Simulation summary

* CuBeN [P2_1/c]: DFT-PBEsol average distance from the Cu site to its 11 nearest neighbors 2.541 Å
* Cu4AuAgSn4 [Pm]: DFT (LDA) average distance from the Cu site to its 11 nearest neighbors 2.765 Å